Simulation summary

formula & space group & theory & remark & result \\
\hline
alumina (Al$_2$O$_3$) & Pna2$_1$ & r²SCAN & signs depend on the cell's orientation & electro-optic coefficient r$_{33}$ 0.33 pm/V; electro-optic coefficient r$_{23}$ 0.19 pm/V; electro-optic coefficient r$_{13}$ -0.12 pm/V; electro-optic coefficient r$_{51}$ 0.01 pm/V; electro-optic coefficient r$_{42}$ 0.00 pm/V \\
Rb$_2$Se$_2$ & P$\bar{6}$2m & r2SCAN and r2SCAN+rVV10 & signs depend on the cell's orientation & electro-optic coefficient r$_{11}$ -0.41 pm/V \\
LiC$_5$H$_3$O$_4$N$_2$·H$_2$O & P1 & r2SCAN and r2SCAN+rVV10 & signs depend on the cell's orientation & electro-optic coefficient r$_{63}$ -0.41 pm/V; electro-optic coefficient r$_{61}$ 0.38 pm/V; electro-optic coefficient r$_{42}$ -0.33 pm/V; electro-optic coefficient r$_{41}$ -0.31 pm/V; electro-optic coefficient r$_{51}$ -0.30 pm/V; electro-optic coefficient r$_{52}$ -0.24 pm/V \\
O$_6$RbSV & P2$_1$2$_1$2$_1$ & r²SCAN & signs depend on the cell's orientation & electro-optic coefficient r$_{63}$ -0.52 pm/V; electro-optic coefficient r$_{41}$ -0.47 pm/V; electro-optic coefficient r$_{52}$ -0.13 pm/V \\
Ca$_4$Hf$_4$O$_{11}$ & Pm & r²SCAN & signs depend on the cell's orientation & electro-optic coefficient r$_{33}$ 1.21 pm/V; electro-optic coefficient r$_{62}$ 0.81 pm/V; electro-optic coefficient r$_{21}$ 0.80 pm/V; electro-optic coefficient r$_{23}$ -0.14 pm/V \\
Mg4P6N12Se & I-43m & r²SCAN & signs depend on the cell's orientation & electro-optic coefficient r$_{41}$ -0.87 pm/V \\
Be$_3$O$_4$Sr & P$\bar{6}$2c & r²SCAN & signs depend on the cell's orientation & electro-optic coefficient r$_{11}$ -0.25 pm/V \\
Bi$_2$InO$_6$Sc & R3 & r²SCAN & signs depend on the cell's orientation & electro-optic coefficient r$_{33}$ 10.9 pm/V; electro-optic coefficient r$_{13}$ 9.93 pm/V; electro-optic coefficient r$_{51}$ 9.88 pm/V; electro-optic coefficient r$_{22}$ 4.38 pm/V; electro-optic coefficient r$_{11}$ -0.94 pm/V; electro-optic coefficient r$_{41}$ -0.63 pm/V \\
AgBSe$_2$ & I$\bar{4}$2d & r²SCAN & signs depend on the cell's orientation & electro-optic coefficient r$_{41}$ -2.73 pm/V; electro-optic coefficient r$_{63}$ -1.56 pm/V \\
O$_6$SSb$_2$ & P2$_1$2$_1$2 & r2SCAN and r2SCAN+rVV10 & signs depend on the cell's orientation & electro-optic coefficient r$_{41}$ -3.66 pm/V; electro-optic coefficient r$_{52}$ -3.36 pm/V; electro-optic coefficient r$_{63}$ -0.94 pm/V \\
Nd(HCO2)3 & R3m & r²SCAN & signs depend on the cell's orientation & electro-optic coefficient r$_{22}$ -2.67 pm/V; electro-optic coefficient r$_{51}$ -1.81 pm/V; electro-optic coefficient r$_{33}$ 1.11 pm/V; electro-optic coefficient r$_{13}$ -0.74 pm/V \\
Na$_6$P$_4$W & P6$_3$mc & r²SCAN & signs depend on the cell's orientation & electro-optic coefficient r$_{33}$ -6.87 pm/V; electro-optic coefficient r$_{13}$ -1.38 pm/V; electro-optic coefficient r$_{51}$ -0.41 pm/V \\
Nb$_2$O$_{13}$Se$_4$ & Pc & r²SCAN & signs depend on the cell's orientation & electro-optic coefficient r$_{51}$ -0.39 pm/V; electro-optic coefficient r$_{11}$ -0.37 pm/V; electro-optic coefficient r$_{31}$ -0.24 pm/V; electro-optic coefficient r$_{13}$ -0.22 pm/V \\
As$_4$Ga$_2$MgSi & I$\bar{4}$2m & r²SCAN & signs depend on the cell's orientation & electro-optic coefficient r$_{63}$ 2.94 pm/V; electro-optic coefficient r$_{41}$ 2.74 pm/V \\
GaOSbSr & P6$_3$mc & r²SCAN & signs depend on the cell's orientation & electro-optic coefficient r$_{51}$ 1.57 pm/V; electro-optic coefficient r$_{33}$ 1.15 pm/V; electro-optic coefficient r$_{13}$ 0.56 pm/V \\
Au$_2$GeSe$_4$Sr & I222 & r2SCAN and r2SCAN+rVV10 & signs depend on the cell's orientation & electro-optic coefficient r$_{41}$ 5.42 pm/V; electro-optic coefficient r$_{63}$ 2.19 pm/V; electro-optic coefficient r$_{52}$ 2.03 pm/V \\
ZnGa2Te3Se & P1 & r2SCAN and r2SCAN+rVV10 & signs depend on the cell's orientation & electro-optic coefficient r$_{43}$ 0.69 pm/V; electro-optic coefficient r$_{31}$ 0.59 pm/V; electro-optic coefficient r$_{11}$ 0.56 pm/V; electro-optic coefficient r$_{22}$ 0.51 pm/V; electro-optic coefficient r$_{53}$ 0.49 pm/V; electro-optic coefficient r$_{32}$ 0.42 pm/V \\
Na2C2O4N8·3H2O & C2 & r²SCAN & signs depend on the cell's orientation & electro-optic coefficient r$_{41}$ 2.04 pm/V; electro-optic coefficient r$_{52}$ 1.75 pm/V; electro-optic coefficient r$_{61}$ -1.57 pm/V; electro-optic coefficient r$_{43}$ -1.18 pm/V; electro-optic coefficient r$_{22}$ 1.13 pm/V; electro-optic coefficient r$_{63}$ 0.98 pm/V \\
CuCNH$_2$S$_2$ & P2$_1$2$_1$2$_1$ & r²SCAN & signs depend on the cell's orientation & electro-optic coefficient r$_{41}$ 1.26 pm/V; electro-optic coefficient r$_{52}$ 0.74 pm/V; electro-optic coefficient r$_{63}$ 0.31 pm/V \\
SrBi2O4 & I41 & r²SCAN & signs depend on the cell's orientation & electro-optic coefficient r$_{33}$ -7.05 pm/V; electro-optic coefficient r$_{41}$ 2.30 pm/V; electro-optic coefficient r$_{51}$ -1.82 pm/V; electro-optic coefficient r$_{13}$ -0.62 pm/V \\
MgGaAlTe3Se & P1 & r2SCAN and r2SCAN+rVV10 & signs depend on the cell's orientation & electro-optic coefficient r$_{42}$ -0.47 pm/V; electro-optic coefficient r$_{32}$ -0.33 pm/V; electro-optic coefficient r$_{61}$ 0.32 pm/V; electro-optic coefficient r$_{62}$ -0.27 pm/V; electro-optic coefficient r$_{21}$ -0.23 pm/V; electro-optic coefficient r$_{33}$ 0.03 pm/V \\
selenium monosulfide (SeS) & C2 & r2SCAN and r2SCAN+rVV10 & signs depend on the cell's orientation & electro-optic coefficient r$_{43}$ 0.59 pm/V; electro-optic coefficient r$_{32}$ 0.51 pm/V \\
O$_4$RhTa & I4$_1$md & r²SCAN & signs depend on the cell's orientation & electro-optic coefficient r$_{13}$ 2.74 pm/V; electro-optic coefficient r$_{51}$ -1.72 pm/V; electro-optic coefficient r$_{33}$ -1.06 pm/V \\
InMg$_2$O$_6$V & R3 & r²SCAN & signs depend on the cell's orientation & electro-optic coefficient r$_{33}$ 13.4 pm/V; electro-optic coefficient r$_{13}$ 7.61 pm/V; electro-optic coefficient r$_{51}$ 6.44 pm/V; electro-optic coefficient r$_{41}$ -0.52 pm/V; electro-optic coefficient r$_{11}$ 0.39 pm/V; electro-optic coefficient r$_{22}$ 0.26 pm/V \\
Mg$_2$Se$_4$Si & I$\bar{4}$2m & r2SCAN and r2SCAN+rVV10 & signs depend on the cell's orientation & electro-optic coefficient r$_{41}$ -1.57 pm/V; electro-optic coefficient r$_{63}$ -1.27 pm/V \\
B$_3$Ba$_5$CNO$_9$ & C222$_1$ & r²SCAN & signs depend on the cell's orientation & electro-optic coefficient r$_{63}$ 0.49 pm/V; electro-optic coefficient r$_{52}$ 0.18 pm/V; electro-optic coefficient r$_{41}$ 0.01 pm/V \\
Bi$_2$FePdZr$_2$ & I$\bar{4}$2d & r²SCAN & signs depend on the cell's orientation & electro-optic coefficient r$_{63}$ 1.28 pm/V; electro-optic coefficient r$_{41}$ 0.05 pm/V \\
HNaO$_4$SiZn & P2$_1$2$_1$2$_1$ & r²SCAN & signs depend on the cell's orientation & electro-optic coefficient r$_{52}$ 0.05 pm/V; electro-optic coefficient r$_{63}$ -0.03 pm/V; electro-optic coefficient r$_{41}$ -0.01 pm/V \\
GeO2 & Cc & r²SCAN & signs depend on the cell's orientation & electro-optic coefficient r$_{51}$ -0.42 pm/V; electro-optic coefficient r$_{13}$ -0.15 pm/V; electro-optic coefficient r$_{33}$ -0.11 pm/V; electro-optic coefficient r$_{62}$ 0.09 pm/V \\
VO2F & Cc & r²SCAN & signs depend on the cell's orientation & electro-optic coefficient r$_{13}$ 10.1 pm/V; electro-optic coefficient r$_{21}$ -9.52 pm/V; electro-optic coefficient r$_{62}$ 6.05 pm/V; electro-optic coefficient r$_{11}$ 4.47 pm/V \\
Ag2CdSiSe2S2 & C2 & r²SCAN & signs depend on the cell's orientation & electro-optic coefficient r$_{61}$ -1.21 pm/V; electro-optic coefficient r$_{22}$ 0.57 pm/V \\
GaMg$_2$O$_6$V & R3 & r²SCAN & signs depend on the cell's orientation & electro-optic coefficient r$_{33}$ 25.0 pm/V; electro-optic coefficient r$_{13}$ 14.4 pm/V; electro-optic coefficient r$_{51}$ 6.44 pm/V; electro-optic coefficient r$_{22}$ 1.54 pm/V; electro-optic coefficient r$_{41}$ -0.10 pm/V; electro-optic coefficient r$_{11}$ -0.03 pm/V \\